r2SCAN ΔSCF on HSE06 geometries predicts that a Si atom (bonded to 4 O at 1.53 to 1.69 Å; 1.5 Å from the defect's centre; 3.7 Å into the amorphous SiO2 from the interface at the Si face (0001) of 4H-SiC) at an O dangling bond (backed by one Si) (charge -1; 3.4 Å into the amorphous SiO2 from the interface at the Si face (0001) of 4H-SiC) in a stack of SiO2 on 4H-SiC(0001) and (000-1) (remark: atoms' shifts narrowly missed their lab check; one small model of the interface; the frozen core made Si's shifts 12% too large in test molecules) has a Si 2p core-level shift relative to the same atom in the defect-free structure of -2.40 eV.
a collision-limit estimate on r2SCAN-D4//PBE0-D3(BJ) gives the gas-phase reaction WF5(OH) → WF5 + OH (remark: not checked against measurements) a log10 of the upper limit to the high-pressure-limit rate constant (s⁻¹) at 200 °C of -28.5, a log10 of the upper limit to the high-pressure-limit rate constant (s⁻¹) at 300 °C of -20.4 and a log10 of the upper limit to the high-pressure-limit rate constant (s⁻¹) at 400 °C of -14.7.
rev-vdW-DF2 predicts that PF3 adsorption on Ru/Si-terminated CsCl-type RuSi(110) (remark: this method missed its lab check on binding energies) has a ΔG_ads (harmonic approximation, 200 °C, 10 Pa) of -0.27 eV, a ΔG_ads (harmonic approximation, 300 °C, 10 Pa) of -0.02 eV and a ΔG_ads (harmonic approximation, 400 °C, 10 Pa) of 0.22 eV.
r2SCAN+rVV10 gives a silicon dangling bond with three oxygen back bonds near the interface between SiO2 and Si(001) (model 3) (3.6 Å into the amorphous SiO2 from interface 2, total charge 0, reaction: Si• + HCl → Si-Cl + H) (remark: one path at one site in one model; the released atom ends up bonded, not free; not checked against measurements) an ETS − EIS of 0.39 eV.
PBEsol gives oxygen vacancy defect in an amorphous ZrO2 capacitor with top and bottom Pt(111) electrodes (site coordinated to 1 Pt and 3 Zr, 2.1 Å from the electrode's surface plane at interface 2, 9.9×10¹³ cm⁻²) (remark: one site in one model; includes a wider rearrangement of the stack; not checked against measurements) a defect formation energy at the electrode Fermi level, referenced to O2 molecules of 2.61 eV, an O scavenging energy with the electrode interior taking up this site's O interstitially (negative = energy gain) of 3.68 eV and an energy to move O from this site to the nearer interface (negative if favorable) of 1.24 eV.
r2SCAN+rVV10 gives HF-adsorbed α-quartz SiO2(0001) (0.7 molecules/nm², initially bare with Si–O–Si termination) (lateral cell area of 1.44 nm²) (remark: a rebuilt layer, which a real surface needn't reach) a mean atoms-in-molecules (AIM) charge by Bader partitioning for added H with O coordination number 1 of 0.64 e and a mean H-O bond distance for added H coordinated to 1 O of 0.972 Å.
a mean-field microkinetic model on RPBE//rev-vdW-DF2 (worse than guessing on published processes) gives thermal ALD of Ir on Ir(211) from Ir(C2H4)2Cp, then O2 (doses: 10 Pa for 2 s then 100 Pa for 10 s, with 5 s purges) (remark: this model missed its lab check; every site acts as a step edge in the model; the precursor already loosens a ligand as it lands; the model has no sink for the precursor's carbon, so any that stays limits growth; etching, with solid C favoured; that may be false, as this functional puts deposition too far uphill; etching may be this functional's error) a net Ir GPC at 200 °C of -7.8 atoms/nm².
HSE06 predicts that the F_O defect in a-In-Ga-Zn-O with a cation ratio of In:Ga:Zn = 1:1:2 (site: O, original bond lengths: O–Zn 1.97 and 2.07 Å, O–In 2.13 and 2.29 Å) (remark: a learned potential made the glass; not checked against measurements; one site in one model; the ion has left its site, so it's more like an interstitial near a neutral vacancy; includes a lasting rearrangement of the glass) has an Ec − ε(1+/1-) of -0.81 eV.
r2SCAN+rVV10//rev-vdW-DF2 gives the reaction Ru(Me-amd)(CO)2* → Ru(Me-amd)(CO)* + CO* on Ru(10-15) (Me-amd: N,N'-dimethylacetamidinate) (remark: this method puts whole depositions too far uphill) an energy of reaction with all species adsorbed separately of -0.22 eV.
ωB97X-D3(BJ) predicts that gaseous SO(OH)⁺ (singlet, cation of: hydroxooxosulfur) has a harmonic vibrational frequency of mode 1 of 6 (ascending order) of 457 cm-1, a harmonic vibrational frequency of mode 2 of 6 (ascending order) of 610 cm-1, a harmonic vibrational frequency of mode 3 of 6 (ascending order) of 937 cm-1, a harmonic vibrational frequency of mode 4 of 6 (ascending order) of 1081 cm-1, a harmonic vibrational frequency of mode 5 of 6 (ascending order) of 1445 cm-1 and a harmonic vibrational frequency of mode 6 of 6 (ascending order) of 3582 cm-1.
scalar-relativistic MP2 predicts that an isolated pair of neutral Ne atoms (lowest electronic state found, relative to the separate atoms) (remark: the same calculation in r2SCAN missed its lab check on noble gases' repulsion below 80 eV) has a V(r = 0.8 Å) of 66.73 eV, a V(r = 0.9 Å) of 51.08 eV, a V(r = 1 Å) of 36.40 eV, a V(r = 1.1 Å) of 23.83 eV, a V(r = 1.2 Å) of 15.11 eV and a V(r = 1.3 Å) of 9.526 eV.
ωB97M-V//ωB97X-D3(BJ) predicts that gaseous C3H5 (SMILES [CH]1CC1) (remark: not checked against measurements) has an adiabatic ionization energy (rearranged cation) of 6.79 eV.
RPBE//r2SCAN+rVV10 gives a rearranged form of bare C54-TiSi2(001), after adsorbing 11.5 Cl per nm² (lateral cell area of 1.57 nm²) (remark: a rebuilt layer, which a real surface needn't reach) an E_vac − EF of 5.23 eV and a work-function difference, modified minus unmodified surface of 0.93 eV.
PBE0-D3(BJ) gives the gas-phase reaction AsCl3 → AsCl2 + Cl a r(As-Cl), leaving ligand, reactant geometry of 2.168 Å, a total bond order to the leaving ligand (Wiberg-Mayer analysis) of 0.92, a relaxed bond force constant k_relaxed for the bond that dissociates of 226 N/m, a sum of Bader atomic charges over the leaving ligand in the reactant of -0.46 e and an electronic dissociation energy to unrelaxed fragments of 314 kJ mol⁻¹.
transition-state theory on r2SCAN+rVV10 predicts that the reaction WF6 → WF5* + F* at a full inhibitor layer of acetic acid (bound by AcOH + OH* → C2H3O2* + H2O; 5.4 per nm²), less one molecule per cell, on non-crystalline Al2O3 with 7.2 surface OH groups per square nanometer (1.11 nm² surface unit cell, gas-phase pressure of 10 Pa) (remark: not checked against measurements; a higher saddle may lie on the way; a surface atom is drawn up, over an unknown barrier; from a constrained structure, not a true saddle; one patch of a glass that a learned potential made; the reference layer relaxed to a lower form; the slab has a lower form; the top may be a constrained point on the way into the layer; with estimated vibrations) has a log10 of the prefactor of the reaction from the adsorbed state in s⁻¹ at 400 °C of 11.0 and a log10 of the first-order rate constant for reaction of the adsorbed species, in s⁻¹, at 400 °C of -7.4.
PBEsol gives tetragonal (P42/nmc) Hf0.5Zr0.5O2 with Mg on 6.25% of the cation sites and compensating vacancies on 3.12% of the O sites (clamped to the polar phase's (111) plane at 0% biaxial strain, in its own lowest orientation, one quasi-random Hf15Zr15Mg2O62 cell) (remark: not checked against measurements; the tetragonal cell is distorted, and is tetragonal only on average) a smallest pseudocubic lattice constant of 5.056 Å, a median of the three pseudocubic lattice parameters of 5.080 Å and a largest pseudocubic lattice parameter of 5.129 Å.